{"compound": "lone Ti ad-atom on Cu(111)", "method": "transition-state theory on RPBE with r2SCAN+rVV10's prefactor", "remark": "the same calculation in r2SCAN+rVV10 missed its lab check on barriers; only a scale, as the barrier is under 3 kT", "adatom hop rate per path along the easy diffusion direction at 25 °C [s⁻¹]": 1.3e+12, "adatom hop rate per path along the easy diffusion direction at 100 °C [s⁻¹]": 1.4e+12, "adatom hop rate per path along the easy diffusion direction at 250 °C [s⁻¹]": 1.4e+12, "adatom hop rate per path along the easy diffusion direction at 400 °C [s⁻¹]": 1.5e+12}
{"compound": "single Pd adatom on a pseudomorphic Pd bilayer on the Ru(0001) surface", "method": "transition-state theory on PBEsol with r2SCAN+rVV10's prefactor", "remark": "not checked against measurements; the added element's arrangement is assumed; only a scale, as the barrier is under 3 kT", "adatom hop rate per path along the easy diffusion direction at 250 °C [s⁻¹]": 1.4e+11, "adatom hop rate per path along the easy diffusion direction at 400 °C [s⁻¹]": 2.4e+11}
{"compound": "a single Cu adatom on bare MgO(100)", "method": "transition-state theory on PBEsol with r2SCAN+rVV10's prefactor", "remark": "the same calculation in r2SCAN+rVV10 missed its lab check on barriers", "adatom hop rate per path along the easy diffusion direction at 25 °C [s⁻¹]": 2200, "adatom hop rate per path along the easy diffusion direction at 100 °C [s⁻¹]": 140000, "adatom hop rate per path along the easy diffusion direction at 250 °C [s⁻¹]": 1.5e+07, "adatom hop rate per path along the easy diffusion direction at 400 °C [s⁻¹]": 2e+08}
{"compound": "lone Ru atom adsorbed on Co(0001) with both in-plane lattice constants expanded by 1.5%", "method": "transition-state theory on RPBE", "remark": "not checked against measurements", "adatom hop rate per path along the easy diffusion direction at 25 °C [s⁻¹]": 1.9e+10, "adatom hop rate per path along the easy diffusion direction at 100 °C [s⁻¹]": 4.9e+10}
{"compound": "single Nb adatom on a pseudomorphic Nb bilayer on the W(110) surface", "method": "transition-state theory on PBEsol with r2SCAN+rVV10's prefactor", "remark": "not checked against measurements; functionals disagree on its spin; the added element's arrangement is assumed", "adatom hop rate per path along the easy diffusion direction at 25 °C [s⁻¹]": 3.8e+09, "adatom hop rate per path along the easy diffusion direction at 100 °C [s⁻¹]": 1.3e+10, "adatom hop rate per path along the easy diffusion direction at 250 °C [s⁻¹]": 5.2e+10}
{"compound": "lone N ad-atom on Mo(110)", "method": "transition-state theory on r2SCAN+rVV10", "remark": "this method missed its lab check on barriers", "adatom hop rate per path along the easy diffusion direction at 25 °C [s⁻¹]": 0.22, "adatom hop rate per path along the easy diffusion direction at 100 °C [s⁻¹]": 110, "adatom hop rate per path along the easy diffusion direction at 250 °C [s⁻¹]": 140000, "adatom hop rate per path along the easy diffusion direction at 400 °C [s⁻¹]": 7e+06}
{"compound": "lone W ad-atom on Ag(111)", "method": "transition-state theory on r2SCAN+rVV10", "remark": "this method missed its lab check on barriers; only a scale, as the barrier is under 3 kT", "adatom hop rate per path along the easy diffusion direction at 25 °C [s⁻¹]": 2.5e+11, "adatom hop rate per path along the easy diffusion direction at 100 °C [s⁻¹]": 3.3e+11, "adatom hop rate per path along the easy diffusion direction at 250 °C [s⁻¹]": 4.6e+11, "adatom hop rate per path along the easy diffusion direction at 400 °C [s⁻¹]": 5.6e+11}
{"compound": "lone Ru adatom on 1.5% biaxially compressed Ta(110)", "method": "transition-state theory on PBEsol with r2SCAN+rVV10's prefactor", "remark": "not checked against measurements", "adatom hop rate per path along the easy diffusion direction at 25 °C [s⁻¹]": 42, "adatom hop rate per path along the easy diffusion direction at 100 °C [s⁻¹]": 5700, "adatom hop rate per path along the easy diffusion direction at 250 °C [s⁻¹]": 1.5e+06, "adatom hop rate per path along the easy diffusion direction at 400 °C [s⁻¹]": 3.4e+07}
{"compound": "single W atom adsorbed on clean orthorhombic NiSi(010) (Pnma axes, b shortest)", "method": "transition-state theory on RPBE with r2SCAN+rVV10's prefactor", "remark": "the same calculation in r2SCAN+rVV10 missed its lab check on barriers; the thin slab distorts; the surface is metastable, as it has a lower form", "adatom hop rate per path along the easy diffusion direction at 25 °C [s⁻¹]": 8.8e-28, "adatom hop rate per path along the easy diffusion direction at 100 °C [s⁻¹]": 8.9e-20, "adatom hop rate per path along the easy diffusion direction at 250 °C [s⁻¹]": 1.2e-10, "adatom hop rate per path along the easy diffusion direction at 400 °C [s⁻¹]": 1.4e-05}
{"compound": "a single Ag adatom on Pd(111)", "method": "transition-state theory on RPBE with PBEsol's prefactor", "remark": "the same calculation in r2SCAN+rVV10 missed its lab check on barriers; the slab's magnetism may be an artefact; only a scale, as the barrier is under 3 kT", "adatom hop rate per path along the easy diffusion direction at 25 °C [s⁻¹]": 8.8e+10, "adatom hop rate per path along the easy diffusion direction at 100 °C [s⁻¹]": 1.5e+11, "adatom hop rate per path along the easy diffusion direction at 250 °C [s⁻¹]": 2.9e+11, "adatom hop rate per path along the easy diffusion direction at 400 °C [s⁻¹]": 4.2e+11}
{"compound": "single Ir adatom on Ir(111) under 3% biaxial tensile strain", "method": "transition-state theory on r2SCAN+rVV10", "remark": "not checked against measurements; the program warned about an electronic state", "adatom hop rate per path along the easy diffusion direction at 25 °C [s⁻¹]": 19, "adatom hop rate per path along the easy diffusion direction at 100 °C [s⁻¹]": 3500, "adatom hop rate per path along the easy diffusion direction at 250 °C [s⁻¹]": 1.3e+06, "adatom hop rate per path along the easy diffusion direction at 400 °C [s⁻¹]": 3.5e+07}
{"compound": "one hafnium atom adsorbed on a graphene sheet", "method": "transition-state theory on r2SCAN+rVV10", "remark": "this method missed its lab check on barriers; assumes that the spin changes freely along the path; functionals disagree on its spin", "adatom hop rate per path along the easy diffusion direction at 25 °C [s⁻¹]": 2.8e+06, "adatom hop rate per path along the easy diffusion direction at 100 °C [s⁻¹]": 5.4e+07, "adatom hop rate per path along the easy diffusion direction at 250 °C [s⁻¹]": 1.6e+09, "adatom hop rate per path along the easy diffusion direction at 400 °C [s⁻¹]": 1e+10}
{"compound": "Mo adatom on bare WC(0001), W-terminated", "method": "transition-state theory on rev-vdW-DF2 with r2SCAN+rVV10's prefactor", "remark": "the same calculation in r2SCAN+rVV10 missed its lab check on barriers", "adatom hop rate per path along the easy diffusion direction at 25 °C [s⁻¹]": 30000, "adatom hop rate per path along the easy diffusion direction at 100 °C [s⁻¹]": 1.1e+06, "adatom hop rate per path along the easy diffusion direction at 250 °C [s⁻¹]": 7.4e+07, "adatom hop rate per path along the easy diffusion direction at 400 °C [s⁻¹]": 7.4e+08}
{"compound": "lone Ru ad-atom directly on ZrN(100), with no layer in between", "method": "transition-state theory on r2SCAN+rVV10", "remark": "this method missed its lab check on barriers; the program warned about an electronic state", "adatom hop rate per path along the easy diffusion direction at 25 °C [s⁻¹]": 3.7e-07, "adatom hop rate per path along the easy diffusion direction at 100 °C [s⁻¹]": 0.0022, "adatom hop rate per path along the easy diffusion direction at 250 °C [s⁻¹]": 45, "adatom hop rate per path along the easy diffusion direction at 400 °C [s⁻¹]": 11000}
{"compound": "lone Cu ad-atom directly on NiAl(110), with no layer in between", "method": "transition-state theory on r2SCAN+rVV10", "remark": "this method missed its lab check on barriers", "adatom hop rate per path along the easy diffusion direction at 25 °C [s⁻¹]": 220000, "adatom hop rate per path along the easy diffusion direction at 100 °C [s⁻¹]": 5.7e+06, "adatom hop rate per path along the easy diffusion direction at 250 °C [s⁻¹]": 2.4e+08, "adatom hop rate per path along the easy diffusion direction at 400 °C [s⁻¹]": 1.9e+09}
{"compound": "individual gold atom adsorbed on Si(111) whose outermost atoms are each terminated by one hydrogen atom", "method": "transition-state theory on rev-vdW-DF2", "remark": "the same calculation in r2SCAN+rVV10 missed its lab check on barriers; it has partly or wholly broken a bond of the surface; the program warned about an electronic state; the prefactor is assumed, and may be tenfold off", "adatom hop rate per path along the easy diffusion direction at 25 °C [s⁻¹]": 1100, "adatom hop rate per path along the easy diffusion direction at 100 °C [s⁻¹]": 130000, "adatom hop rate per path along the easy diffusion direction at 250 °C [s⁻¹]": 3.1e+07, "adatom hop rate per path along the easy diffusion direction at 400 °C [s⁻¹]": 6.8e+08}
{"compound": "lone Zr ad-atom on Ni(111)", "method": "transition-state theory on r2SCAN+rVV10 with RPBE's prefactor", "remark": "this method missed its lab check on barriers; only a scale, as the barrier is under 3 kT", "adatom hop rate per path along the easy diffusion direction at 250 °C [s⁻¹]": 1.5e+11, "adatom hop rate per path along the easy diffusion direction at 400 °C [s⁻¹]": 2.7e+11}
{"compound": "isolated Sb adatom on clean Ta-terminated θ-TaN(0001)", "method": "transition-state theory on RPBE with rev-vdW-DF2's prefactor", "remark": "the same calculation in r2SCAN+rVV10 missed its lab check on barriers", "adatom hop rate per path along the easy diffusion direction at 25 °C [s⁻¹]": 31000, "adatom hop rate per path along the easy diffusion direction at 100 °C [s⁻¹]": 1.2e+06, "adatom hop rate per path along the easy diffusion direction at 250 °C [s⁻¹]": 7.4e+07, "adatom hop rate per path along the easy diffusion direction at 400 °C [s⁻¹]": 7.4e+08}
{"compound": "isolated Ru adatom on a pseudomorphic Co monolayer on Rh(111)", "method": "transition-state theory on RPBE", "remark": "not checked against measurements; it's partly embedded in the top layer; functionals disagree on its spin; the added element's arrangement is assumed; the prefactor is assumed, and may be tenfold off; only a scale, as the barrier is under 3 kT", "adatom hop rate per path along the easy diffusion direction at 25 °C [s⁻¹]": 9.6e+11, "adatom hop rate per path along the easy diffusion direction at 100 °C [s⁻¹]": 1.7e+12, "adatom hop rate per path along the easy diffusion direction at 250 °C [s⁻¹]": 3.8e+12, "adatom hop rate per path along the easy diffusion direction at 400 °C [s⁻¹]": 6.1e+12}
{"compound": "one Mg atom adsorbed on bare β-Mo2N-type tetragonal W2N(001)", "method": "transition-state theory on rev-vdW-DF2", "remark": "the same calculation in r2SCAN+rVV10 missed its lab check on barriers; the surface is metastable, as it has a lower form", "adatom hop rate per path along the easy diffusion direction at 25 °C [s⁻¹]": 140000, "adatom hop rate per path along the easy diffusion direction at 100 °C [s⁻¹]": 4.7e+06, "adatom hop rate per path along the easy diffusion direction at 250 °C [s⁻¹]": 2.6e+08, "adatom hop rate per path along the easy diffusion direction at 400 °C [s⁻¹]": 2.4e+09}
{"compound": "a single O adatom on bare TiN(111), ending in Ti", "method": "transition-state theory on r2SCAN+rVV10 with rev-vdW-DF2's prefactor", "remark": "this method missed its lab check on barriers; the program warned about an electronic state; the slab's magnetism may be an artefact", "adatom hop rate per path along the easy diffusion direction at 25 °C [s⁻¹]": 420, "adatom hop rate per path along the easy diffusion direction at 100 °C [s⁻¹]": 47000, "adatom hop rate per path along the easy diffusion direction at 250 °C [s⁻¹]": 1e+07, "adatom hop rate per path along the easy diffusion direction at 400 °C [s⁻¹]": 2e+08}
{"compound": "Cu_1 on monolayer WSe2", "method": "transition-state theory on HSE06//r2SCAN+rVV10 with r2SCAN+rVV10's prefactor", "remark": "the same calculation in r2SCAN+rVV10 missed its lab check on barriers; only a scale, as the barrier is under 3 kT", "adatom hop rate per path along the easy diffusion direction at 100 °C [s⁻¹]": 3.3e+11, "adatom hop rate per path along the easy diffusion direction at 250 °C [s⁻¹]": 7.3e+11, "adatom hop rate per path along the easy diffusion direction at 400 °C [s⁻¹]": 1.1e+12}
{"compound": "Co adatom on single-layer 1T-SnS2", "method": "transition-state theory on PBEsol with r2SCAN+rVV10's prefactor", "remark": "the same calculation in r2SCAN+rVV10 missed its lab check on barriers", "adatom hop rate per path along the easy diffusion direction at 25 °C [s⁻¹]": 1.1e-13, "adatom hop rate per path along the easy diffusion direction at 100 °C [s⁻¹]": 1.9e-08, "adatom hop rate per path along the easy diffusion direction at 250 °C [s⁻¹]": 0.018, "adatom hop rate per path along the easy diffusion direction at 400 °C [s⁻¹]": 36}
{"compound": "a single Rh adatom on bare InP(110)", "method": "transition-state theory on r2SCAN+rVV10", "remark": "this method missed its lab check on barriers; it lies within the top layers, so is no ordinary adatom", "adatom hop rate per path along the easy diffusion direction at 25 °C [s⁻¹]": 21000, "adatom hop rate per path along the easy diffusion direction at 100 °C [s⁻¹]": 850000, "adatom hop rate per path along the easy diffusion direction at 250 °C [s⁻¹]": 5.9e+07, "adatom hop rate per path along the easy diffusion direction at 400 °C [s⁻¹]": 6.2e+08}
{"compound": "single Pt adatom on clean α-Al2O3(0001)", "method": "transition-state theory on rev-vdW-DF2 with r2SCAN+rVV10's prefactor", "remark": "the same calculation in r2SCAN+rVV10 missed its lab check on barriers", "adatom hop rate per path along the easy diffusion direction at 25 °C [s⁻¹]": 240, "adatom hop rate per path along the easy diffusion direction at 100 °C [s⁻¹]": 25000, "adatom hop rate per path along the easy diffusion direction at 250 °C [s⁻¹]": 4.7e+06, "adatom hop rate per path along the easy diffusion direction at 400 °C [s⁻¹]": 8.8e+07}
{"compound": "lone Cu ad-atom directly on AlN(10-10), with no layer in between", "method": "transition-state theory on rev-vdW-DF2 with r2SCAN+rVV10's prefactor", "remark": "the same calculation in r2SCAN+rVV10 missed its lab check on barriers", "adatom hop rate per path along the easy diffusion direction at 25 °C [s⁻¹]": 5300, "adatom hop rate per path along the easy diffusion direction at 100 °C [s⁻¹]": 330000, "adatom hop rate per path along the easy diffusion direction at 250 °C [s⁻¹]": 3.7e+07, "adatom hop rate per path along the easy diffusion direction at 400 °C [s⁻¹]": 5.1e+08}
{"compound": "lone Au ad-atom on Al(111)", "method": "transition-state theory on PBEsol with r2SCAN+rVV10's prefactor", "remark": "the same calculation in r2SCAN+rVV10 missed its lab check on barriers; only a scale, as the barrier is under 3 kT", "adatom hop rate per path along the easy diffusion direction at 250 °C [s⁻¹]": 1.5e+11, "adatom hop rate per path along the easy diffusion direction at 400 °C [s⁻¹]": 2.5e+11}